First-principles data

clean GaN(10-10), C atom (bonded to 3 H and Ga; one of 3 alike) of intact adsorbed GaMe3, coverage 1.01 per nm² / r2SCAN ΔSCF on r2SCAN+rVV10 geometries (remark: its lab check passed, but had no case like this; at best metastable, as a reacted form is lower) / C 1s core-level binding energy (CLBE, from the surface's pre-adsorption vacuum level, aligned to one measured peak): 287.98 eV
a-SiO₂ terminated by OSi(CH3)3 (2.1 nm⁻²) and OH (2.1 nm⁻²), surface C atom (bonded to 3 H, and to C of the adsorbate; 1.0 Å below the adsorbate-free surface's top heavy atom) beside reacted tBuCOOH (turned into C6H13O2 (with CH3 from the slab, on Si)), coverage 0.69 per nm² / r2SCAN ΔSCF on r2SCAN+rVV10 geometries (remark: its lab check passed, but had no case like this; one small patch, and a learned potential made the glass; the surface is metastable, as it has a lower form; other products may be lower) / C 1s core-level binding energy (CLBE, from the surface's pre-adsorption vacuum level, aligned to one measured peak): 289.26 eV
pristine (101) facet of anatase TiO₂, C atom (bonded to H, O and 2 C) of intact adsorbed AlMe2(OiPr), coverage 0.86 per nm² / r2SCAN ΔSCF on r2SCAN+rVV10 geometries (remark: its lab check passed, but had no case like this) / C 1s core-level binding energy (CLBE, from the surface's pre-adsorption vacuum level, aligned to one measured peak): 291.55 eV
clean (10-10) surface of wurtzite ZnO, C atom (in C5HF6O2; bonded to O and 2 C; one of 2 alike) of reacted hexafluoroacetylacetone (enol) (split into C5HF6O2 (on Zn) and H (on O)), coverage 0.75 per nm² / r2SCAN ΔSCF on r2SCAN+rVV10 geometries (remark: its lab check passed, but had no case like this; other products may be lower; less sure, as electrons probably drifted into a level that the hole pulls down) / C 1s core-level binding energy (CLBE, from the surface's pre-adsorption vacuum level, aligned to one measured peak): 292.46 eV
bare Rh(111), C atom (in C3NiO3; bonded to O and Ni) of the adsorbed product of the step Ni(CO)4 → Ni(CO)3* + CO*, coverage 1.01 per nm² / RPBE ΔSCF on r2SCAN+rVV10 geometries (remark: its lab check passed, but had no case like this; the product may have lower forms) / C 1s core-level binding energy relative to E_F (calibrated against one experimental peak): 285.72 eV
clean (110) surface of tungsten, C atom (bonded to 3 H and N; one of 6 alike) of intact adsorbed ZrCp(NMe2)3, coverage 0.88 per nm² / PBEsol ΔSCF on r2SCAN+rVV10 geometries (remark: its lab check passed, but had no case like this; partly dissociated, with a bond stretched by over 18%) / C 1s core-level binding energy relative to E_F (calibrated against one experimental peak): 285.49 eV
bare NiSi(010), in the setting Pnma, whose b is the shortest axis, C atom (bonded to 3 C and N; C-C 1.52 to 1.53 Å, C-N 1.53 Å) of intact adsorbed SiH2(NHtBu)2, coverage 0.44 per nm² / r2SCAN ΔSCF on r2SCAN+rVV10 geometries (remark: its lab check passed, but had no case like this; the thin slab distorts; the surface is metastable, as it has a lower form) / C 1s core-level binding energy relative to E_F (calibrated against one experimental peak): 286.66 eV
hydroxylated monoclinic ZrO2(-111), with 4.5 bridging OH per nm², C atom (bonded to 2 H and 2 C) of intact adsorbed EtCOOH, coverage 0.75 per nm² / PBEsol ΔSCF on r2SCAN+rVV10 geometries (remark: its lab check passed, but had no case like this; at best metastable, as a reacted form is lower; a bond of the surface opens) / C 1s core-level binding energy (CLBE, from the surface's pre-adsorption vacuum level, aligned to one measured peak): 290.21 eV